{"formula": "TiN", "sg": "Fm-3m", "case": "cleavage through a sheet of Al on Ti sites in the (100) plane, 2.79 Al per nm² or 1 per 4 primitive cells of the plane, neutral cell, cut between atomic planes 2.12 Å apart, with Ti and N outermost on both sides", "xc": "PBEsol on rescaled r²SCAN geometries", "remark": "not checked against measurements", "change in relaxed work of separation per Al atom (bulk-to-surface segregation energy, negative if embrittling) [eV]": 0.16, "relative change in relaxed work of separation with respect to the pure crystal [%]": 2.4, "ideal work of separation to form two relaxed surfaces [J/m²]": 3.05}